Relaxed structures from a DFT study of the reaction N2O* → N2* + O* on Ir(111) precovered with 1.9 (EtCp) per nm²

They can include metastable forms and reference structures, such as a clean host or a free molecule. Learned potentials proposed many of the starting structures, and made any amorphous part.

A slab (C21H27Ir150), relaxed in rev-vdW-DF2 with the first 100 atoms held:
198
Lattice="13.643 0 0 -6.8215 11.8152 0 0 0 30" pbc="T T F"
Ir 1.364 0.788 6
Ir 4.093 0.788 6
Ir 6.821 0.788 6
Ir 9.55 0.788 6
Ir 12.279 0.788 6
Ir 0 3.151 6
Ir 2.729 3.151 6
Ir 5.457 3.151 6
Ir 8.186 3.151 6
Ir 10.914 3.151 6
Ir -1.364 5.514 6
Ir 1.364 5.514 6
Ir 4.093 5.514 6
Ir 6.822 5.514 6
Ir 9.55 5.514 6
Ir -2.729 7.877 6
Ir 0 7.877 6
Ir 2.729 7.877 6
Ir 5.457 7.877 6
Ir 8.186 7.877 6
Ir -4.093 10.24 6
Ir -1.364 10.24 6
Ir 1.364 10.24 6
Ir 4.093 10.24 6
Ir 6.822 10.24 6
Ir 0 0 8.228
Ir 2.729 0 8.228
Ir 5.457 0 8.228
Ir 8.186 0 8.228
Ir 10.914 0 8.228
Ir -1.364 2.363 8.228
Ir 1.364 2.363 8.228
Ir 4.093 2.363 8.228
Ir 6.822 2.363 8.228
Ir 9.55 2.363 8.228
Ir -2.729 4.726 8.228
Ir 0 4.726 8.228
Ir 2.729 4.726 8.228
Ir 5.457 4.726 8.228
Ir 8.186 4.726 8.228
Ir -4.093 7.089 8.228
Ir -1.364 7.089 8.228
Ir 1.364 7.089 8.228
Ir 4.093 7.089 8.228
Ir 6.821 7.089 8.228
Ir -5.457 9.452 8.228
Ir -2.729 9.452 8.228
Ir 0 9.452 8.228
Ir 2.729 9.452 8.228
Ir 5.457 9.452 8.228
Ir 0 1.575 10.456
Ir 2.729 1.575 10.456
Ir 5.457 1.575 10.456
Ir 8.186 1.575 10.456
Ir 10.914 1.575 10.456
Ir -1.364 3.938 10.456
Ir 1.364 3.938 10.456
Ir 4.093 3.938 10.456
Ir 6.822 3.938 10.456
Ir 9.55 3.938 10.456
Ir -2.729 6.301 10.456
Ir 0 6.301 10.456
Ir 2.729 6.301 10.456
Ir 5.457 6.301 10.456
Ir 8.186 6.301 10.456
Ir -4.093 8.665 10.456
Ir -1.364 8.665 10.456
Ir 1.364 8.665 10.456
Ir 4.093 8.665 10.456
Ir 6.821 8.665 10.456
Ir -5.457 11.027 10.456
Ir -2.729 11.027 10.456
Ir 0 11.027 10.456
Ir 2.729 11.027 10.456
Ir 5.457 11.027 10.456
Ir 1.364 0.788 12.684
Ir 4.093 0.788 12.684
Ir 6.821 0.788 12.684
Ir 9.55 0.788 12.684
Ir 12.279 0.788 12.684
Ir 0 3.151 12.684
Ir 2.729 3.151 12.684
Ir 5.457 3.151 12.684
Ir 8.186 3.151 12.684
Ir 10.914 3.151 12.684
Ir -1.364 5.514 12.684
Ir 1.364 5.514 12.684
Ir 4.093 5.514 12.684
Ir 6.822 5.514 12.684
Ir 9.55 5.514 12.684
Ir -2.729 7.877 12.684
Ir 0 7.877 12.684
Ir 2.729 7.877 12.684
Ir 5.457 7.877 12.684
Ir 8.186 7.877 12.684
Ir -4.093 10.24 12.684
Ir -1.364 10.24 12.684
Ir 1.364 10.24 12.684
Ir 4.093 10.24 12.684
Ir 6.822 10.24 12.684
Ir -0.001 0.013 14.906
Ir 2.727 0.017 14.902
Ir 5.46 0.003 14.892
Ir -1.353 2.349 14.914
Ir 1.363 2.361 14.914
Ir 4.083 2.354 14.907
Ir 6.827 2.373 14.903
Ir 9.555 2.38 14.915
Ir 0.007 4.718 14.902
Ir 2.721 4.723 14.909
Ir 5.464 4.723 14.906
Ir 8.189 4.724 14.918
Ir 10.901 4.717 14.908
Ir -1.361 7.085 14.895
Ir 1.373 7.099 14.898
Ir 4.094 7.101 14.908
Ir 6.833 7.081 14.908
Ir 9.539 7.076 14.897
Ir 0.019 9.44 14.911
Ir 2.733 9.448 14.916
Ir 5.442 9.438 14.915
Ir -2.728 9.453 14.891
Ir 8.184 9.452 14.893
Ir 1.375 11.81 14.905
Ir 4.092 11.808 14.9
Ir -1.377 3.947 17.049
Ir -2.696 6.323 17.045
Ir 5.446 6.308 17.049
Ir -5.45 10.989 17.044
Ir 8.18 1.549 17.057
Ir 5.463 1.559 17.071
Ir 10.911 1.57 17.068
Ir 4.11 3.956 17.054
Ir -0.02 6.303 17.063
Ir 2.73 6.277 17.051
Ir -4.088 8.69 17.071
Ir -1.386 8.66 17.074
Ir 6.84 8.677 17.069
Ir -2.712 11.015 17.067
Ir -0.031 11.043 17.055
Ir 5.471 11.029 17.055
Ir 6.788 3.925 17.177
Ir 1.355 3.975 17.181
Ir 2.729 11.06 17.169
Ir -0.02 1.569 17.27
Ir 2.757 1.574 17.257
Ir 9.557 3.918 17.28
Ir 8.182 6.331 17.256
Ir 1.333 8.664 17.256
Ir 4.117 8.666 17.281
C 2.552 2.456 19.245
C 1.352 3.365 19.238
C 7.289 4.256 19.236
C 7.526 5.745 19.247
C 1.537 9.55 19.243
C 2.724 10.478 19.23
C 0.654 1.053 19.298
C 2.141 1.079 19.292
C 0.185 2.412 19.274
C 8.678 3.677 19.28
C 9.659 4.728 19.31
C 8.934 6.028 19.296
C 1.972 8.182 19.297
C 3.459 8.177 19.311
C 3.905 9.544 19.278
H 10.879 1.214 19.514
H 5.756 1.824 19.552
H -0.207 5.75 19.6
H 0.581 9.891 19.65
H 0.1 0.217 19.727
H 2.731 0.269 19.724
H -0.776 2.713 19.692
H 8.858 2.683 19.69
H 3.5 2.811 19.654
H 6.769 6.415 19.661
H 9.369 6.934 19.721
H 1.39 7.374 19.736
H 4.864 9.866 19.688
H 10.653 4.635 19.75
H 4.025 7.354 19.75
H 8.56 0.356 20.075
H 5.321 4.288 20.072
H 2.238 5.129 20.076
C 6.29 3.807 20.302
C 1.4 4.449 20.315
C 2.638 11.57 20.294
C 10.67 0.664 20.455
C 6.099 2.307 20.488
C 0.117 5.245 20.53
H 11.579 0.1 20.713
H 7.033 1.808 20.787
H -0.713 4.599 20.856
H 10.5 1.404 21.253
H 5.351 2.104 21.271
H 1.67 3.952 21.27
H 6.626 4.241 21.267
H 0.257 6.01 21.31
H 2.444 11.067 21.265
